{"formula": "W2O2I3Br5", "sg": "P1", "xc": "rVV10", "remark": "doubtful: the cell and its end members may not have kept one structure", "energy of mixing ΔE_mix (reference states: WOBr4 and WOI4, both in space group I4) [meV/atom]": 3.611}